Calculated properties

When SrFeRuO6 (P312) is calculated with PBEsol+U (remark: doubtful: the cell isn't fully relaxed), the net magnetic moment μ is 0.45 μB per atom. When MnReIr8 (P4/m) is calculated with HSE06, the net magnetic moment μ is 0.38 μB per atom. We ran r²SCAN on a (001) film of Fe2AgS3 (about 11 Å thick, with Te for the outermost S) (remark: doubtful) and found that its net magnetic moment μ is 0.50 μB per atom. We ran HSE06 on a (11-20) film of Mn2ZnC (about 8 Å thick (on the ordered crystal's own axes)) and found that its net magnetic moment μ is 1.46 μB per atom. When the SrVZnF₆(112̄0) surface (P312, no. 149) (8.1 Å film) is calculated with r2SCAN+rVV10, the net magnetic moment μ is 0.33 μB per atom. When a (112̄0) thin film of Rh₂CoAl (about 8 Å thick, with Ni for the outermost Al) is calculated with r²SCAN, the net magnetic moment μ is 0.86 μB per atom. We ran PBEsol on the RbVBr₃(101̄0) surface (P6₃/mmc, no. 194) (12.7 Å film) and found that its net magnetic moment μ is 0.60 μB per atom. We ran SOGGA on Mn₂Co₄AlSi (C2/m, no. 12) and found that its net magnetic moment μ is 1.12 μB per atom. We ran r²SCAN on the Co₃Ga(100) surface (I4/mmm, no. 139) (7.2 Å film) and found that its net magnetic moment μ is 1.30 μB per atom. We ran rev-vdW-DF2 on TaCr₂S₆ (P3̄1m, no. 162) and found that its net magnetic moment μ is 0.56 μB per atom. When GdPd2SiGe (Cmcm) is calculated with HSE06, the net magnetic moment μ is 1.43 μB per atom. We ran HSE06 on a (001) thin film of Ru₂Co₃ (about 13 Å thick ({110} on the underlying cubic axes), with Ir for the outermost Ru) and found that its net magnetic moment μ is 1.55 μB per atom.